First-principles data

crystal & symmetry & case & method & remark & result \\
\hline
gas-phase reaction Mg(dmp)2 → Mg(dmp) + dmp & - & dmp: 3-dimethylaminopropyl & a collision-limit estimate on ωB97M(2)//PBE0-D3(BJ) & not checked against measurements & log10 k_∞ (s⁻¹), upper bound, 200 °C -14.2; log10 k_∞ (s⁻¹), upper bound, 300 °C -8.0; log10 k_∞ (s⁻¹), upper bound, 400 °C -3.6 \\
gas-phase dissociative ionization e⁻ + AlMe(NEt2) → Al(NEt2)⁺ + CH3 + 2 e⁻ & - & - & B2GP-PLYP-D3(BJ)//ωB97X-D3(BJ) & not checked against measurements & reaction threshold energy from thermochemistry at 0 K 9.21 eV \\
low quartz (silicon dioxide) & - & complex formed by an interstitial H atom and a F-for-O substitution, most stable geometry for each charge state & HSE06 & not checked against measurements & lowest eigenvalue of the elastic dipole tensor in charge state 0 (positive for lattice expansion) 1.5 eV; intermediate principal elastic dipole component, charge 0 (sign convention: positive = expansive) 5.2 eV; largest eigenvalue of the defect force-dipole tensor at charge 0 (positive when the defect expands the lattice) 9.1 eV \\
a-In–Ga–Zn–O with cation ratio In:Ga:Zn = 4:2:3 & - & H atom (of a hydroxyl; nearest O at 0.994 and 1.76 Å; its O has Zn at 1.93 Å (which has 4 O), Zn at 2.20 Å (4 O), In at 2.37 Å (3 O)) at interstitial H (charge -1; as a hydroxyl; nearest metals Zn at 2.5 Å, Zn at 2.5 Å, In at 2.6 Å, In at 2.9 Å and In at 3.0 Å) & HSE06 on r2SCAN geometries & such values missed their lab check, which had only other elements; a learned potential made the glass; it may ionize in a larger cell; metals trap two of the electrons, and in HSE06 such forms are almost never as stable as charge +1 & ²H quadrupole coupling constant C_Q 0.209 MHz; η_Q 0.03 \\
amorphous In-Ga mixed oxide with a molar In-to-Ga ratio of 2:1 & - & O atom (neighbours Ga at 1.91 Å (which has 4 O), In at 2.15 Å (4 O), In at 2.23 Å (6 O), In at 2.30 Å (5 O); 2.61 Å from the defect) at an O vacancy holding one H (charge -1; as H on metal; the missing O was bonded to 3 In and 1 Ga; nearest metals In at 1.7 Å, Ga at 2.2 Å, In at 2.2 Å, Ga at 2.5 Å and Ga at 3.5 Å) & LAK on r2SCAN geometries & such values missed their lab check; a learned potential made the glass; metals trap two of the electrons, and in HSE06 such forms are almost never as stable as charge +1; the sign means little, as η is near 1 & electric quadrupole coupling constant C_Q of the O-17 nucleus -1.67 MHz; η_Q 0.90 \\
single Ru atom on freestanding pristine monolayer TiS2 in the 1T phase & - & - & rev-vdW-DF2 on r2SCAN+rVV10 geometries & not checked against measurements; assumes that the spin changes freely & permeation barrier across the sheet, referenced to the landing site 1.26 eV; permeation barrier across the sheet, referenced to the lowest-energy site 1.60 eV \\
amorphous Si3N4 with 4.3 NH2 and 4.3 NH per 100 Å² of surface & - & reaction [CH3O3S]* + Ru(EtCp)2 → EtCp* + [CH3O3S]Ru(EtCp) (Ru(EtCp)2 = bis(ethylcyclopentadienyl)ruthenium) at a full inhibitor layer of methanesulfonic acid (bound by MeSO3H + NH2* → CH3SO3* + NH3; 3.4 per nm²), less one molecule per cell,, 1.16 nm² supercell, gas pressure 10 Pa & transition-state theory on rev-vdW-DF2//r2SCAN+rVV10 & not checked against measurements; from a constrained structure, not a true saddle; its edge-sharing tetrahedra may be unusually reactive; one patch of a glass that a learned potential made; the final products' energy is unknown; the slab has a lower form; with estimated vibrations & log10 of the net rate per site in s⁻¹ at 150 °C, for this reaction in the absence of competing ones -54.5; log10 of the net rate per site in s⁻¹ at 250 °C, for this reaction in the absence of competing ones -44.4; log10 of the net rate per site in s⁻¹ at 350 °C, for this reaction in the absence of competing ones -37.5 \\
pristine Ru(0001) & - & Cl atom (bonded to 3 Ru of the surface; one of 2 alike) of the adsorbed product of the step MoO2Cl* → MoO2* + Cl* (earlier: MoO2Cl2 dissociates at its bond to Cl), at a coverage of 0.99/nm² & RPBE ΔSCF on r2SCAN+rVV10 geometries & its lab check passed, but had no case like this; the product may have lower forms & BE(Cl 2p3/2) relative to the Fermi edge with single-line experimental calibration 198.85 eV \\
gaseous N,N'-di-tert-butylacetamidine (HtBu-amd) & - & C atom (bonded to 3 H and C; C-C 1.53 Å; the highest in binding energy of 3 such), molecule in vacuo & PBEsol ΔSCF on r2SCAN+rVV10 geometries & - & C 1s binding energy (referenced to the vacuum level, calibrated to one measured line) 290.44 eV; C 1s binding energy shift relative to C bonded to 4 H in gas-phase CH4 -0.40 eV \\
adsorbate-free anatase TiO2(101) & - & reaction Ti(acac)3* + Hacac(g) → Ti(acac)4* + H* (on O) at a top Ti atom (originally bonded to 5 O), 1.55 nm² surface cell & rev-vdW-DF2//r2SCAN+rVV10 & not checked against measurements; a state may be metastable; crowded by its periodic images & energy change on ligand uptake -0.63 eV \\
reactant complex of the gas-phase reaction HfCpCl3 + SiH3OSiOSiH3 → Hf(SiCl(OSiH3)2)CpCl2 & - & singlet; second reactant: a molecular model of a twofold Si, which is a silylene; surface modeled: silica & PW6B95-D3(BJ)//ωB97X-D3(BJ) & not checked against measurements & H − H(separated reactants) at 298 K -63.8 kJ mol⁻¹ \\
diffusion of the Al vacancy along the coincidence interface of Al3Sc(111) with Si-terminated 3C-SiC(111) & - & 4:13 surface unit cells, twist angle 13.9°, in-plane strain in SiC of 4.1% and 4.1% & r²SCAN & this method missed its lab check; an idealized interface & point-defect segregation energy from bulk Al3Sc (negative if exothermic) -0.77 eV \\
zinc-blende boron monophosphide & - & As-for-B substitution & HSE06 & - & full width at half maximum of the emission band at 300 K for hole capture at charge +1 0.21 eV \\
reaction Ni(iPr-amd)2* → Ni(CH3CH(CH2)NC(CH3)NCH(CH3)CH3)(iPr-amd)* + H* on Al/Ni-terminated NiAl(110) precovered with 8.5 H per nm² & - & 1.64 nm² cell, iPr-amd: N,N'-diisopropylacetamidinate & r2SCAN+rVV10//rev-vdW-DF2 & the same calculation in rev-vdW-DF2 missed its lab check on clean surfaces' barriers; any barrier to entering the layer is left out & TS energy vs. gas-phase reactant 0.12 eV \\
hafnium monosilicide & #62 & Hf–Si vacancy pair & PBEsol & not checked against measurements & binding energy of the complex (positive means attraction) for Si vacancy and Hf vacancy 0.58 eV \\
low-density a-InGaZnO4 (ρ = 5.53 g/cm³) & - & O atom (bonded to 1 Ga and 2 Zn; 3.77 Å from the defect) at an O vacancy holding one H (charge +1; as H on metal; the missing O was bonded to 2 In and 1 Zn; nearest metals In at 2.1 Å, In at 2.1 Å, Zn at 2.7 Å, Zn at 3.6 Å and Zn at 3.6 Å) & LAK on r2SCAN geometries & such values missed their lab check; a learned potential made the glass & electric quadrupole coupling constant C_Q of the O-17 nucleus 4.74 MHz \\
shorted capacitor of wurtzite Al0.67Sc0.33N (0001) on Pt(111) and under Al(111) & - & 8 cation planes thick, ordered alloy with zigzag chains of the rarer cation, fcc Pt and fcc Al strained to fit the film, abrupt single-domain model, polarized away from the top interface & RPBE on r2SCAN+rVV10 geometries & not checked against measurements; an electrode reconstructed & E_⊥ in the film (normal to the film plane, negative if opposing P) 6.1 MV/cm \\
hydroxylated monoclinic ZrO2(-111), with 4.5 bridging OH per nm² & - & C atom (in C4H13N2OZr; bonded to 3 H and N; one of 4 alike) of the adsorbed product of the step O-Zr(NMe2)3* + H2O → O-Zr(NMe2)2(OH)* + HNMe2 (earlier: Zr(NMe2)4 binds at O-H and loses NMe2 as HNMe2), coverage 0.75 per nm² & r2SCAN on r2SCAN+rVV10 geometries & the product may have lower forms & atoms-in-molecules (AIM) charge on C in the ground state 0.33 e; Bader charge on C in the core-hole state, including the charge of the hole -0.78 e; screening electrons gained by the adsorbate with the core hole (Bader count, which overstates charge transfer) 0.15; range of initial-state C 1s core-level shifts among like atoms (max − min) 0.13 eV \\
(100)-oriented NiO with a clean surface & - & etch step CF4(g) → CF3 (on 1 Ni and 1 O) + F (on 1 Ni) (CF4 breaking its C-F bond), 1.38 nm² surface cell & transition-state theory on r2SCAN+rVV10 & not checked against measurements; its electronic state is in doubt; no Hubbard U & log10 of the rate per vacant site in s⁻¹ for barrier crossing from the gas phase, 1 Torr and 25 °C -33.5; log10 of the rate per vacant site in s⁻¹ for barrier crossing from the gas phase, 1 Torr and 250 °C -17.7; log10 of the rate per vacant site in s⁻¹ for barrier crossing from the gas phase, 1 Torr and 600 °C -9.1; log10 of the kinetic constant in s⁻¹ for the adsorbed molecule passing over the barrier at 25 °C -28.3; log10 of the kinetic constant in s⁻¹ for the adsorbed molecule passing over the barrier at 250 °C -10.5; log10 of the kinetic constant in s⁻¹ for the adsorbed molecule passing over the barrier at 600 °C -1.0 \\
pristine W(110) & - & Mo atom (in Cl3Mo; bonded to 3 Cl, and to 4 W of the surface) of the adsorbed product of the step MoCl4* → MoCl3* + Cl* (earlier: MoCl5 dissociates at its bond to Cl), at a coverage of 0.88/nm² & RPBE ΔSCF on r2SCAN+rVV10 geometries & not checked against measurements; the product may have lower forms; less sure for a transition metal in a compound & Mo 3d5/2 binding energy plus the adsorbate-free surface's work function minus the 3d5/2 binding energy of Mo bonded to 6 C in gaseous molybdenum hexacarbonyl -2.46 eV \\
Ir(EtCp) adsorbed on Al/Ir-terminated IrAl(110) & - & - & rev-vdW-DF2 & - & net charge of the adsorbed species by Bader analysis -0.75 e; ΔΦ (after minus before adsorption) at one adsorbate per 1.02 nm² -1.06 eV; ω_max of the adsorbate (harmonic) 3155 cm-1 \\
Ag4 cluster adsorbed on clean InP(110) & - & putative global minimum, unreacted with the surface & HSE06+D3(BJ)//r2SCAN+rVV10 & the same calculation in r2SCAN+rVV10 missed its lab check; an atom lies within the surface & cluster binding energy per atom vs. separated adatoms on the surface (positive = bound) 0.59 eV; binding energy per atom relative to free atoms (positive = bound) 2.37 eV; energy to split into supported clusters of 2 and 2 atoms 0.07 eV \\
O vacancy in amorphous In–Ga–Zn–O with a cation ratio In:Ga:Zn of 10:1:1 & - & mean across sites & DD-PBE0 & a learned potential made the glass; may be too deep; leaves out levels buried in the valence band, so may be too shallow; some of its traps are shallow in r2SCAN, and may ionise in a larger cell & filled Kohn-Sham defect level relative to the conduction band minimum, charge 0 -1.50 eV \\
cubic boron monoarsenide & #216 & Sb-for-B substitution, q = +2, n_def = 1 × 10²⁰ cm⁻³, no scattering by free carriers & r2SCAN + T-matrix and Boltzmann transport & this method missed its lab check on dopants that give free carriers & relative lowering of the 300 K lattice thermal conductivity 90 %; defect contribution to the thermal resistivity at 300 K 6.3 m K/kW \\